DFT results

Q: What does r2SCAN+SOC give for the (100) surface of tetragonal Ti2PtSi2 (space group No. 127) (6.2 Å film)?
A: The work function Φ is 3.97 eV.

Task: estimate the r2SCAN meta-GGA result for a boron-for-carbon substitution (site 3 of 3) in rhombohedral Ti4TaAl2C3 (space group No. 160) (1 in 12).
Answer: substitution energy E_sub 1.56 eV

Q: What does DFT (PBEsol) give for the (110) surface of tetragonal Sc4RuAg3 (space group No. 123) (11.5 Å film)?
A: The work function Φ is 3.74 eV.

Task: estimate the HSE06 hybrid DFT result for the (100) surface of tetragonal AgCd2AlS4 (space group No. 121) (14.3 Å film).
Answer: theoretical energy band gap 2.16 eV